Calculated properties

Experimentally, FeF3 (pyrochlore, Fd-3m) has an ordered moment of 3.32 μB (for Fe, neutron diffraction). Within LDA, FeF3 (space group I41/amd) is found to have a largest spin moment on one atom of 4.192 μB.